Computed values

formula, case, theory, remark, "E_ads − E_ads(clean surface), positive if weaker [eV]"
HCO on Cp-precovered Ir(111) (1.9 Cp/nm²), periodic surface cell of 1.61 square nanometres, r2SCAN+rVV10//rev-vdW-DF2, the same calculation in rev-vdW-DF2 missed its lab check on clean surfaces; the layer has a lower arrangement that the search missed; the clean surface's cell may differ in width, 0.12
Rh(EtCp)(CO)2 adsorbed on Rh(111) precovered with 7.6 CO per nm², periodic surface cell of 1.57 square nanometres, optB88-vdW//rev-vdW-DF2, the same calculation in rev-vdW-DF2 missed its lab check on clean surfaces; it may split as it lands, 0.35
SiHCl2/Si-terminated TaSi2(10-12) with an Br precoverage of 7.9 nm⁻², periodic surface cell of 1.53 square nanometres, r2SCAN+rVV10//rev-vdW-DF2, "the same calculation in rev-vdW-DF2 missed its lab check on clean surfaces; the surface itself rearranges; the layer rearranges into a higher form than its reference, and a lower one may exist; an adsorbed state may be short-lived; the layer has a lower arrangement that the search missed; may include a further rebuilding of the surface", 1.35
atomic H on mixed-terminated (Co/Si) CoSi(100) pre-dosed with 15.4 H per nm², periodic surface cell of 1.56 square nanometres, r2SCAN+rVV10//rev-vdW-DF2, the same calculation in rev-vdW-DF2 missed its lab check on clean surfaces; the slab's lower magnetic state isn't used; the clean surface's cell may differ in width, 0.11